Simulation summary

## Cu Σ11(332) grain boundary with S substituted at the tight site
PET-MAD (a learned potential) results
segregation energy per defect: -0.0457 eV
boundary energy: 0.744 J/m²
excess volume: 0.824 Å